| crystal | symmetry | system | functional | result |
|---|---|---|---|---|
| MoNbAgO6 | P-1, triclinic | - | r2SCAN meta-GGA | V/N 13.7 Å^3/atom |
| LiAuBi | F-43m | - | r2SCAN meta-GGA | width of the transparency window above the lowest plasmon 0.00 eV; width of the hyperbolic energy window 0.00 eV; C* 17; CIELAB lightness 71; a* value 3; CIE 1976 colour parameter b* 17 |
| AlCu2BS4 | I-4, tetragonal | - | r2SCAN meta-GGA | ΔH_f -0.70 eV/atom |
| HgSrNa2Sb2 | Pmc21, orthorhombic | temperature: 300 | Boltzmann equation in r2SCAN+rVV10 | directionally averaged lattice thermal conductivity κ_L at 300 K from the r2SCAN phonon BTE 0.46 W/mK; κ_lat along the lowest-conductivity axis (T = 300 K, BTE, r²SCAN) 0.36 W/mK; κ_ph anisotropy ratio (max/min, 300 K, r2SCAN-BTE) 1.55 |